Computed values

TiSn2S4Se2 (Cm), sheet, 2 layers / r2SCAN+rVV10 / cleavage energy Ecl 0.3 J/m^2
gallium monosulfide (R3m, rhombohedral), 2D sheet, 2 ML / PBE+D3 / cleavage energy Ecl 0.3 J/m^2
Ti₂N₂ClBr (R3m, rhombohedral), 2D sheet, 3 ML / PET-OMat-S+D3(BJ) (machine-learned potential) / cleavage energy Ecl 0.4 J/m^2
indium(II) telluride (R3m, rhombohedral), 2D sheet, 2 ML / PET-OMat-S+D3(BJ) (machine-learned potential) / cleavage energy Ecl 0.3 J/m^2
WMoSe3Te (Pmc21), sheet, 1 layer / PBE+D3(BJ) / cleavage energy Ecl 0.6 J/m^2
Hf₂SSe₃ (Pm, monoclinic), 2D sheet, 2 ML / MACE-MPA-0+D3(BJ) (machine-learned potential) / cleavage energy Ecl 0.5 J/m^2
dicopper sulfate (Fddd, orthorhombic), 2D sheet, 3 ML / vdW-DF2 / cleavage energy Ecl 0.6 J/m^2
InGa₅Se₆ (Cm, monoclinic), 2D sheet, 1 monolayer / PBE+D3(BJ) / cleavage energy Ecl 0.3 J/m^2
In₃GaSe₄ (P2₁/m, monoclinic), 2D sheet, 1 monolayer / PBE+D3(BJ) / cleavage energy Ecl 0.3 J/m^2
InGaSe₂ (Cm, monoclinic), 2D sheet, 1 monolayer / PBE+D3(BJ) / cleavage energy Ecl 0.3 J/m^2
HfTiN₂Cl₂ (P2₁/m, monoclinic), 2D sheet, 1 monolayer / rev-vdW-DF2 / cleavage energy Ecl 0.2 J/m^2
In₂Ga₄SeS₅ (Cm, monoclinic), 2D sheet, 1 monolayer / SevenNet-l3i5+D3(BJ) (machine-learned potential) / cleavage energy Ecl 0.3 J/m^2